{"compound": "dissociative (e,2e) reaction of gas-phase AsF leading to F⁺ and atomic As", "method": "PBE0-D3(BJ)//ωB97X-D3(BJ)", "remark": "not checked against measurements", "Eth (thermochemical, 0 K) [eV]": 21.59}
{"compound": "gas-phase dissociative ionization e⁻ + SnH3Ph → SnH2Ph⁺ + H + 2 e⁻", "method": "B2GP-PLYP-D3(BJ)//ωB97X-D3(BJ)", "remark": "not checked against measurements", "Eth (thermochemical, 0 K) [eV]": 9.77}
{"compound": "gas-phase dissociative electron attachment e⁻ + SbEtCl2 → SbEtCl + Cl⁻", "method": "r2SCAN-D4//ωB97X-D3(BJ)", "remark": "not checked against measurements", "Eth (thermochemical, 0 K) [eV]": -0.09}
{"compound": "gas-phase dissociative ionization e⁻ + Ir(OMe)2 → Ir(OMe)⁺ + OCH3 + 2 e⁻", "method": "PBE0-D3(BJ)//ωB97X-D3(BJ)", "remark": "not checked against measurements; a ground state's spin is unsure", "Eth (thermochemical, 0 K) [eV]": 11.65}
{"compound": "gas-phase dissociative ionization e⁻ + In(vinyl)3 → In(vinyl)2 + C2H3⁺ + 2 e⁻", "method": "PBE0-D3(BJ)//ωB97X-D3(BJ)", "remark": "not checked against measurements", "Eth (thermochemical, 0 K) [eV]": 11.67}
{"compound": "the gas-phase dissociative electron attachment e⁻ + Rh(OH)3 → Rh(OH)2 + OH⁻", "method": "CCSD(T)//ωB97X-D3(BJ)", "remark": "not checked against measurements; some of this molecule's thresholds have a large triples correction", "Eth (thermochemical, 0 K) [eV]": 1.12}
{"compound": "electron-attachment-induced fragmentation of vapor-phase SiCl3(SH) into SiCl2(SH)⁻ and neutral Cl", "method": "CCSD(T)//ωB97X-D3(BJ)", "remark": "not checked against measurements", "Eth (thermochemical, 0 K) [eV]": 1.94}
{"compound": "gas-phase DEA reaction MoO2(OH)2 + e⁻ → MoO(OH)2 + O⁻", "method": "CCSD(T)//ωB97X-D3(BJ)", "remark": "not checked against measurements; some of this molecule's thresholds have a large triples correction; a ground state's spin is unsure", "Eth (thermochemical, 0 K) [eV]": 5.24}
{"compound": "gas-phase dissociative electron attachment e⁻ + SiCpMe → SiMe⁻ + Cp", "method": "CCSD(T)//ωB97X-D3(BJ)", "remark": "not checked against measurements", "Eth (thermochemical, 0 K) [eV]": 2.18}
{"compound": "electron-induced loss of a singly charged iodine cation from gas-phase InClI leaving neutral InCl and 2 free electrons", "method": "PBE0-D3(BJ)//ωB97X-D3(BJ)", "remark": "not checked against measurements", "Eth (thermochemical, 0 K) [eV]": 11.33}
{"compound": "gas-phase DEA pathway from MoCl2(OH) to the fragment anion OH⁻ and its neutral counterpart MoCl2", "method": "CCSD(T)//ωB97X-D3(BJ)", "remark": "not checked against measurements", "Eth (thermochemical, 0 K) [eV]": 2.52}
{"compound": "gas-phase dissociative electron attachment e⁻ + ZrCl(OMe) → Zr(OMe)⁻ + Cl", "method": "PBE0-D3(BJ)//ωB97X-D3(BJ)", "remark": "not checked against measurements; a ground state's spin is unsure", "Eth (thermochemical, 0 K) [eV]": 4.79}
{"compound": "electron-impact fragmentation of SiFCl gas into the cation SiF⁺ and the atomic anion Cl⁻", "method": "PBE0-D3(BJ)//ωB97X-D3(BJ)", "remark": "not checked against measurements", "Eth (thermochemical, 0 K) [eV]": 8.60}
{"compound": "electron-induced loss of a singly charged hydrogen cation from gas-phase AlHF2 leaving neutral AlF2 and 2 free electrons", "method": "B2GP-PLYP-D3(BJ)//ωB97X-D3(BJ)", "remark": "not checked against measurements", "Eth (thermochemical, 0 K) [eV]": 17.14}
{"compound": "the gas-phase ion-pair formation e⁻ + RuO2F → RuO2⁺ + F⁻ + e⁻", "method": "B2GP-PLYP-D3(BJ)//ωB97X-D3(BJ)", "remark": "not checked against measurements", "Eth (thermochemical, 0 K) [eV]": 10.90}
{"compound": "gas-phase ion-pair formation e⁻ + SiMe3(dmp) → SiMe3⁻ + dmp⁺ (rearranged) + e⁻", "system": "dmp: 3-dimethylaminopropyl", "method": "PBE0-D3(BJ)//ωB97X-D3(BJ)", "remark": "not checked against measurements", "Eth (thermochemical, 0 K) [eV]": 7.96}